Simulation summary

Crystal, Symmetry, System, Functional, Result
manganese tin sulfide MnSnS3, R3, -, r2SCAN meta-GGA, net spin moment 0.71 μ_B/atom
barium zirconium titanium oxide Ba3ZrTi2O9, P4/mmm, applied [110]–[001] shear of +3%, TASK, "calculated direct gap Eg,dir 2.640 eV"
ordered WSe0.25Te1.75, Pm, -, DFT-LDA, density of states N(E) averaged over approximately EF ± 0.4 eV 0.276 states/eV per atom
rock salt niobium(IV) carbide, -, +0.75% equibiaxial strain in (001), PET-OMat-S (machine-learned potential), total energy per atom referenced to zero strain 2.522 meV atom⁻¹; average in-plane stress (tensile positive) 4.598 GPa